Calculated properties

Task: estimate the r2SCAN result for monoclinic SrCuBS₃ [C2/m].
Answer: D_calc 3.36 g/cm³ and E_coh 4.53 eV per atom

Task: estimate the r2SCAN result for monoclinic Hf₂IrGe [Cm].
Answer: D_calc 14.06 g/cm³, E_coh 6.83 eV per atom and electronic density of states at the Fermi level N(EF) 0.477 per eV per atom

Task: estimate the PBE result for orthorhombic Ta₄VB₅ [Cmcm] (no spin).
Answer: D_calc 12.56 g/cm³, E_coh 7.73 eV per atom and electronic density of states at the Fermi level N(EF) 0.26 per eV per atom

Q: What does PBE give for tetragonal Cs₂UO₄ [I4/mmm]?
A: The D_calc is 6.26 g/cm³, the decomposition energy (negative if stable) is -97 meV per atom and the E_coh is 5.51 eV per atom.
In experiments on it, the density is 6.6 g/cm³ (tetragonal, 298 K).

Task: estimate the PBE result for CsLi2TaS4 [Ama2].
Answer: D_calc 3.13 g/cm³, decomposition energy (negative if stable) -26 meV per atom and E_coh 4.32 eV per atom

Task: estimate the r2SCAN result for orthorhombic RbInH₂ [Pnma].
Answer: D_calc 3.53 g/cm³, decomposition energy (negative if stable) -37 meV per atom and E_coh 2.19 eV per atom

Q: What does r2SCAN+D4 give for (HClO)2(Cl2) [P21/c]?
A: The D_calc is 1.85 g/cm³ and the decomposition energy (negative if stable) is 136 meV per atom.

Task: estimate the r2SCAN result for perovskite KVF₃ [Pm3̄m].
Answer: D_calc 3.47 g/cm³, decomposition energy (negative if stable) -16 meV per atom and E_coh 4.73 eV per atom

Q: What does r2SCAN give for orthorhombic CaPdZn [Pnma]?
A: The D_calc is 5.88 g/cm³, the decomposition energy (negative if stable) is -17 meV per atom, the E_coh is 3.19 eV per atom and the electronic density of states at the Fermi level N(EF) is 0.37 per eV per atom.

Q: What does r2SCAN+U give for rhombohedral CdNiTeO₆ [R3]?
A: The D_calc is 5.87 g/cm³.

Task: estimate the PBE result for orthorhombic NdRu₂SiC [Cmcm].
Answer: D_calc 8.15 g/cm³, decomposition energy (negative if stable) -72 meV per atom and electronic density of states at the Fermi level N(EF) 0.52 per eV per atom

Task: estimate the r2SCAN+rVV10 result for 1T-ZrS₂ [P3̄m1].
Answer: D_calc 3.76 g/cm³, decomposition energy (negative if stable) -55 meV per atom and E_coh 5.84 eV per atom
In experiments on it, the density is 3.82 g/cm³ (pycnometry) and the cohesive energy is 5.98 eV per atom (heats of formation).

Task: estimate the r2SCAN result for KCuAlF6 [P4mm].
Answer: D_calc 3.41 g/cm³, decomposition energy (negative if stable) 45 meV per atom and E_coh 4.52 eV per atom

Q: What does r2SCAN give for rhombohedral Pb₂FeSbO₆ [R3]?
A: The D_calc is 8.90 g/cm³, the decomposition energy (negative if stable) is 56 meV per atom and the E_coh is 4.45 eV per atom.

Task: estimate the r2SCAN+rVV10 result for CuF4 [Fdd2].
Answer: D_calc 4.28 g/cm³ and E_coh 2.74 eV per atom

Q: What does r2SCAN give for orthorhombic CrNi₃B₄ [Cmc2₁]?
A: The D_calc is 6.94 g/cm³, the decomposition energy (negative if stable) is 59 meV per atom, the E_coh is 5.53 eV per atom and the electronic density of states at the Fermi level N(EF) is 0.37 per eV per atom.

Q: What does r2SCAN give for orthorhombic CuMn₂O₄ [Imma]?
A: The D_calc is 5.48 g/cm³.
In experiments on CuMn2O4 (Fd-3m), the density is 5270 kg/m³.

Task: estimate the PBE result for monoclinic NiB₂O₄ [C2/c].
Answer: D_calc 4.36 g/cm³, decomposition energy (negative if stable) 77 meV per atom and E_coh 6.10 eV per atom

Task: estimate the r2SCAN+rVV10 result for tetragonal SbOCl [P4/nmm].
Answer: D_calc 5.42 g/cm³ and E_coh 3.63 eV per atom
As measured, SbOCl (P21/c) has a density of 4.36 g/cm³ (single crystal, X-ray density from cell, X-ray diffraction).

Task: estimate the r2SCAN+U result for monoclinic LiFeF₄ [Cm].
Answer: D_calc 2.29 g/cm³ and decomposition energy (negative if stable) 99 meV per atom

Q: What does r2SCAN give for PdF2 [Immm]?
A: The D_calc is 5.44 g/cm³, the decomposition energy (negative if stable) is 80 meV per atom and the E_coh is 3.29 eV per atom.
In experiments on PdF2 (phase not stated), the cohesive energy is 3.46 eV per atom (heats of formation). In experiments on PdF2 (tetragonal, P42/mnm), the density is 5.8 g/cm³.

Q: What does r2SCAN+rVV10 give for orthorhombic Tl₂Cd₃Se₄ [C222] (no spin)?
A: The D_calc is 6.95 g/cm³ and the E_coh is 2.70 eV per atom.

Q: What does r2SCAN+U give for Ba2U2ZrO10 [I4/mmm] (no spin)?
A: The D_calc is 7.51 g/cm³.

Task: estimate the PBE result for UTc2Sb [Fm-3m].
Answer: D_calc 12.50 g/cm³, decomposition energy (negative if stable) 91 meV per atom, E_coh 5.74 eV per atom and electronic density of states at the Fermi level N(EF) 1.69 per eV per atom

Task: estimate the r2SCAN+D4 result for orthorhombic BiOF [Cmcm].
Answer: D_calc 9.50 g/cm³ and decomposition energy (negative if stable) 43 meV per atom
Experimentally, BiOF (E0_1 type, P4/nmm) has a density of 9.1 g/cm³.

Q: What does r2SCAN+rVV10 give for tetragonal SrGeP₂ [I4̄2d]?
A: The D_calc is 3.86 g/cm³ and the E_coh is 3.96 eV per atom.

Task: estimate the r2SCAN+U result for EuCr2O4 [P21/m].
Answer: D_calc 6.12 g/cm³ and decomposition energy (negative if stable) 7 meV per atom

Task: estimate the PBE result for tetragonal Zr₄SiBi₂ [I4/mcm].
Answer: D_calc 8.24 g/cm³, decomposition energy (negative if stable) -20 meV per atom, E_coh 5.51 eV per atom and electronic density of states at the Fermi level N(EF) 0.90 per eV per atom

Q: What does r2SCAN give for ReO3-type CaZrF₆?
A: The D_calc is 2.62 g/cm³, the decomposition energy (negative if stable) is 33 meV per atom and the E_coh is 5.74 eV per atom.

Q: What does r2SCAN give for hexagonal FeCo₆Ga [P6̄m2]?
A: The D_calc is 8.88 g/cm³, the decomposition energy (negative if stable) is 152 meV per atom, the E_coh is 4.46 eV per atom and the electronic density of states at the Fermi level N(EF) is 0.89 per eV per atom.

Q: What does r2SCAN+rVV10 give for tetragonal La₄Y₂Pb₂C [I4/mmm]?
A: The D_calc is 7.66 g/cm³, the decomposition energy (negative if stable) is 52 meV per atom, the E_coh is 4.95 eV per atom and the electronic density of states at the Fermi level N(EF) is 0.76 per eV per atom.

Task: estimate the r2SCAN+rVV10 result for orthorhombic CsCu₃TiS₄ [C222₁].
Answer: D_calc 4.52 g/cm³, decomposition energy (negative if stable) 5 meV per atom and E_coh 4.37 eV per atom